Simulation summary

| crystal | system | method | calculated VBM–CBM gap [eV] |
|---|---|---|---|
| MoSSe | sheet | HSE06@PBE | 2.06 |